Crystal; Symmetry; System; Theory; Result
In0.867Ru0.133Sb; F-43m, cubic; random solid solution; r2SCAN+rVV10; "mean nearest neighbour distances (In–Sb) 2.83 Å; mean nearest neighbour distances (Ru–Sb) 2.54 Å"
rhombohedral Al4C3; R-3m; Pr on Al's site, site 6c at 0 0 0.29; r2SCAN with HSE06 band edges; "unpaired electrons outside 4f shells (charge +1) 1; unpaired electrons outside 4f shells (charge 0) 0.00"
tantalum pentoxide (Ta2O5); Pmma, orthorhombic; (102) facet, outermost layer half a layer of TaO, subsurface O; r2SCAN meta-GGA; "filled surface states above valence top 0.97 eV; empty surface states below conduction bottom 0.55 eV; tensile surface stress averaged over directions 4.0 N/m"
BaSi4O9; P321; interstitial O; HSE06 hybrid DFT; "transition level above valence band (+2/0) 1.00 eV; transition level below conduction band (+2/0) 5.46 eV; transition level above valence band (0/-1) 3.51 eV; transition level below conduction band (0/-1) 2.94 eV; transition level above valence band (-1/-2) 4.79 eV; transition level below conduction band (-1/-2) 1.66 eV"
Ca3Ni; Cmcm, orthorhombic; -; r2SCAN+rVV10; "layer spacing in the crystal 6.40 Å; shortest contact between layers 3.97 Å"
PrNi5; P6/mmm, hexagonal; (10-10) facet, outermost layer Ni, subsurface 2 Ni; r2SCAN meta-GGA; work function 4.82 eV
SrMoF6; R-3; (0001) surface, ending in Sr over 3 F, from the bulk band edges; r2SCAN+U; electron affinity 4.10 eV
lanthanum lutetium oxide (LaLuO3); Pnma, orthorhombic; substitutional vanadium impurity at the lutetium site; r2SCAN with HSE06 band edges; "transition level above valence band (+2/+1) 2.20 eV; transition level below conduction band (+2/+1) 4.17 eV; transition level above valence band (+1/0) 2.83 eV; transition level below conduction band (+1/0) 3.54 eV; transition level above valence band (0/-1) 3.87 eV; transition level below conduction band (0/-1) 2.50 eV"